Simulation summary

DFT-PBEsol predicts that ordered In₀.₅Ga₀.₅N [P3m1] (under +3.6% shear between [0001] and [11̄00]) has a lowest optical phonon at the zone centre (negative if imaginary) of 104.4 cm⁻¹.